a Si dangling bond (backed by three C) with added Cl near the interface of SiO2 on the polar faces of 4H-SiC (model 3), 0.7 Å into the 4H-SiC from interface 1, the Si face, (0001), of 4H-SiC against SiO2
functional: HISS
remark: one site in one model; the site was built around H, so may be tight; a lower structure may be missing; its depth differs with its charge; not checked against measurements
ΔEr for passivation at EF = (Ec + Ev)/2 of 4H-SiC (atoms exchanged with Cl2 molecules, negative = exothermic): -3.23 eV
passivation ΔE (exothermic negative) for reaction with HCl giving off 1/2 H2, Fermi level at gap center of 4H-SiC: -2.21 eV

Ga dangling bond (backed by two As and one O) with added Cl near the interface of Al2O3 on Ga-terminated GaAs(001), 0.7 Å into the GaAs from interface 1, its upper cation-terminated (001) face against Al2O3
functional: HISS
remark: one site in one model; the site was built around H, so may be tight; a lower structure may be missing; the passivant also bonds to other atoms; not checked against measurements
defect passivation energy with a reservoir of Cl2 molecules and a mid-gap Fermi level in GaAs (negative for an exothermic reaction): -1.83 eV
energy of passivation by HCl with release of 1/2 H2 (exothermic if negative), Fermi level at mid-gap of GaAs: -0.81 eV